DFT results

Compound; System; Method; Remark; Energy change from the bare film (per pair of charges put on the faces, taking up HF and NH3 and giving off H2O, negative if favorable) [eV]
freestanding (001)-oriented Hf₀.₅Zr₀.₅O₂ thin film 6 cation layers thick, cut from the ferroelectric orthorhombic Pca2_1 phase; polar axis c, Hf and Zr in alternate planes, with 1 × (O replaced by N on the positive face and O replaced by F on the negative face) per 26 Å² cell; r2SCAN+rVV10; "not checked against measurements; rough, as the bare film leaves this phase"; 2.520